Computed values

Crystal & Space group & Method & Lowest optical phonon at the zone centre (negative if imaginary) [cm⁻¹] \\
\hline
In$_{2}$PtLu$_{6}$ & P$\bar{6}$2m & PET-OMat-S (machine-learned potential) & 40.84 \\